Calculated properties

With HSE06 on r²SCAN geometries, we obtain for an O atom (bonded to 2 Ga and 2 Zn; 2.87 Å from the defect) at interstitial H (charge -1; as H on metal; nearest metals Ga at 1.7 Å, Zn at 1.8 Å, Zn at 2.1 Å, Zn at 3.3 Å and Ga at 3.7 Å) in amorphous InGaZnO4 of low density (5.53 g/cm³) (remark: such values missed their lab check; a learned potential made the glass; usually not the lowest form at this charge; includes a lasting rearrangement of the glass) a ¹⁷O quadrupole coupling C_Q (eQV_zz/h) of -3.24 MHz.